We ran optPBE-vdW on Ta2CoAl3 (P63/mmc) and found that its density of states within about 0.4 eV of the Fermi energy is 0.715 states/eV per atom. When the HfCuP2(100) surface (P4/nmm, no. 129) (10.6 Å thick film) is calculated with PBEsol, the density of states within about 0.2 eV of the Fermi energy is 0.354 states/eV per atom.